First-principles data

Formula; Symmetry; Case; Theory; Remark; Result
Si0.5Ge0.5(100)-2×1 capped with one H per dimer atom; -; "etch step (*Ge)2Ge(OH)2 + H2O(g) → (*Ge)Ge(OH)3 + *GeH (H2O breaking the Ge-Ge back bond; once the site has reacted with 1 H2O), surface unit cell of 1.22 nm²"; transition-state theory on HSE06-D3(BJ)//r2SCAN+rVV10; "r2SCAN+rVV10 missed its lab check on barriers; one random arrangement of the alloy"; "log10(rate/s⁻¹) per free site, from the gas at 1 Torr and 25 °C -16.7; log10(rate/s⁻¹) per free site, from the gas at 1 Torr and 250 °C -8.4; log10(rate/s⁻¹) per free site, from the gas at 1 Torr and 600 °C -3.9; log10 of the unimolecular rate constant in s⁻¹ at 25 °C, adsorbed state to transition state -12.8; log10 of the unimolecular rate constant in s⁻¹ at 250 °C, adsorbed state to transition state -1.8; log10 of the unimolecular rate constant in s⁻¹ at 600 °C, adsorbed state to transition state 4.1"
bulk Ge (Fd-3m) containing Sb_Ge defects at a site fraction of 0.463% (2.0×10²⁰ cm⁻³); -; periodic arrangement of neutral dopant atoms, undoped bulk r2SCAN cell dimensions, without spin-orbit coupling, E_CBM evaluated at L; TASK on r2SCAN geometries; "the same calculation in HSE06 missed its lab check; the band edge that is followed isn't the host's outermost in this method"; calculated change in Eg with doping (host-like valence edge to host-like conduction edge) -0.006 eV
GaN (wurtzite), Ca content 16.7% and Zr content 16.7% of cation sites; -; zero stress, single Ga32Ca8Zr8N48 SQS, monodomain state; r2SCAN+rVV10; not checked against measurements; "e33 piezoelectric coefficient 1.50 C/m²; e31 piezoelectric coefficient -0.61 C/m²; e15 piezoelectric coefficient -0.31 C/m²; effective piezoelectric stress coefficient e31,f of a clamped film -1.40 C/m²"
neutral Cd atom interacting with a neutral Sb atom in vacuum; -; state: lowest found, ratio: interaction energy / unscreened nuclear repulsion energy; scalar-relativistic r2SCAN; not checked against measurements; "screening function Φ(R = 1.4 Å) 0.00196; screening function Φ(R = 1.5 Å) 0.00137; screening function Φ(R = 1.6 Å) 0.000964; screening function Φ(R = 1.8 Å) 0.000466; screening function Φ(R = 2 Å) 0.000211; screening function Φ(R = 2.2 Å) 8.44e-05"
the reaction Ru(dmbd)(CO)3* → Ru(CO)3* + dmbd* on Ru(0001) precovered with 0.6 dmbd per nm²; -; 1.59 nm² cell, dmbd: 2,3-dimethylbutadiene; r2SCAN+rVV10//rev-vdW-DF2; "the same calculation in rev-vdW-DF2 missed its lab check on clean surfaces' barriers; the clean surface's value is doubtful; DFT didn't follow the whole path"; ΔΔE_TS (covered − clean, each vs. gas phase) 0.21 eV
an extra Hf atom in amorphous Ta4N5; -; relaxed from the largest voids, mean over sites; RPBE on r2SCAN geometries; "not checked against measurements; a learned potential made the glass; the glass settled further at some sites"; heat of solution relative to bulk Hf -0.96 eV
*CH3NC(CH3)NCH2 + *O → *CH3NC(CH3)NCH + *OH on Co(0001); -; -; RPBE//rev-vdW-DF2; -; activation energy relative to the separately adsorbed reactants 1.01 eV
Si(111), with one H on each top Si atom, after replacing 7.8 H per nm² by Br; -; 1.15 nm² cell; r2SCAN+rVV10; from a provisional projection; "bond-averaged Br-Si ICOHP for added Br atoms with Si coordination number 1 -6.37 eV; avg. Br-Si bond order from ICOBI, added Br on 1 Si 0.94"
2H-MoS2; P6_3/mmc, #194; P_{S}–H_{i} center, 2H polytype, at the measured lattice, charge 0, atom: Mo with 1 P at 2.37 Å and 5 S at 2.40 to 2.42 Å, 2.4 Å from the defect; HSE06 ΔSCF on r2SCAN geometries; such values missed their lab check, which had only other elements; ΔBE(Mo 3d) vs. defect-free bulk -0.23 eV
amorphous SiO2 with 4.1×10¹⁴ OH/cm²; -; "reaction O-H* + Mo(PhEt)2 → O-Mo(PhEt)(PhEt·H)* (Mo(PhEt)2 = bis(ethylbenzene)molybdenum) at a full inhibitor layer of bis(dimethylamino)dimethylsilane (bound by SiMe2(NMe2)2 + H* → SiC4H12N* + C2H7N; 2.1 per nm²), less one molecule per cell,, 1.45 nm² surface unit cell"; ωB97M-V//r2SCAN+rVV10; "not checked against measurements; one patch of a glass that a learned potential made; the reference layer relaxed to a lower form; the slab has a lower form"; reaction energy with the products still adsorbed, referenced to the separated reactants -0.23 eV
heavily Sb-doped Si3Ge (P-4m2) with 2.08% substitution on the Si sublattice (7.5×10²⁰ cm⁻³); -; ordered alloy, periodic array of neutral dopants, site beside 2 Si and 2 Ge, at the undoped r2SCAN lattice, site symmetry mm2, no spin-orbit coupling; r2SCAN; "the same calculation in HSE06 missed its lab check; another form is close in energy, and other methods may prefer it"; "c-axis electron conductivity mass of the pristine host under equivalent rigid-band n-type doping 0.426 m0; optical effective mass perpendicular to the c axis (undoped host, rigid bands, same electron concentration) 0.453 m0"
bare CoSi2(111), ending in a Si-Co-Si trilayer; -; "surface Si atom (bonded to 3 Co and 2 Si, and to Cl and Zr of the adsorbate; 0.1 Å below the adsorbate-free surface's top heavy atom; one of 2 alike) beside reacted ZrCl4 (split into Cl3Zr (on Co and Si) and Cl (on Co and Si)), coverage 0.91 per nm²"; PBEsol ΔSCF on r2SCAN+rVV10 geometries; "its lab check passed, but had no case like this; other products may be lower"; "Fermi-referenced Si 2p3/2 XPS binding energy calibrated to a single measured peak 99.67 eV; XPS chemical shift of Si 2p3/2 from the substrate component 0.10 eV"
the aqueous cleavage of the Si-Cl bond of Si(SiH3)3-Cl (a cluster model of silicon after a halogen's etch) by water (helped by H3PO4); -; 3 further explicit waters, etchant at 1 mol/L, associative path; ωB97M-V/C-PCM//B3LYP-D4; this method missed its lab check; "Gibbs free energy barrier at 25 °C (largest rise from the reactants or any preceding minimum) 41.6 kJ/mol; log10 of the reaction rate per bond in 1/s from the Eyring equation at 25 °C with 1 M etchant 5.5"
Ge-I; -; Cu_{Ge}, lowest-energy configuration for each charge state; HSE06; -; "relaxation volume of the defect with charge -2, electron chemical potential at the VBM -1.0 Å3; relaxation volume of the defect with charge -2, electron chemical potential at the CBM -17.2 Å3; (dE_f/dε_∥)_min over orientations, (001) biaxial strain, tension positive, q = -2, EF = E_VBM -60 meV/%; upper bound over defect orientations of the formation energy change per unit tensile biaxial strain in the (001) plane, charge -2, Fermi level at VBM 39 meV/%; minimum ∂E_form/∂ε over orientations, uniaxial tension along [110] with lateral relaxation, charge state -2, Fermi level at Ev -30 meV/%; maximum strain derivative of the defect formation energy over orientations, uniaxial tension along [110], charge state -2, Fermi level at the VBM 19 meV/%"
bare W(110); -; "reaction Mo(cht)(CO)3 → C10H7MoO3* + H* (by C-H scission; Mo(cht)(CO)3 = tricarbonyl(cycloheptatriene)molybdenum), 1.13 nm² cell, gas at 10 Pa"; transition-state theory on optB88-vdW//r2SCAN+rVV10; "r2SCAN+rVV10 missed its lab check on sticking probabilities; the adsorbed molecule has a nearly broken bond"; "log10 of the net rate per site in s⁻¹ at 150 °C, ignoring competing reactions 4.2; log10 of the net rate per site in s⁻¹ at 250 °C, ignoring competing reactions 4.1; log10 of the net rate per site in s⁻¹ at 350 °C, ignoring competing reactions 4.1; log10 of the net rate per site in s⁻¹ at 450 °C, ignoring competing reactions 4.1"
gaseous Ru(NH3); -; name: ammineruthenium; binary-encounter-Bethe (BEB) theory on Hartree-Fock orbitals with an ωB97M-V threshold; "not checked against measurements; Hartree-Fock's electronic state may differ from DFT's; a ground state's spin is unsure"; "electron-impact ionisation rate coefficient for Maxwellian electrons at kT = 2 eV 3.1e-15 m³/s; electron-impact ionisation rate coefficient for Maxwellian electrons at kT = 3 eV 1.1e-14 m³/s; electron-impact ionisation rate coefficient for Maxwellian electrons at kT = 5 eV 3.5e-14 m³/s; electron-impact ionisation rate coefficient for Maxwellian electrons at kT = 10 eV 1.1e-13 m³/s"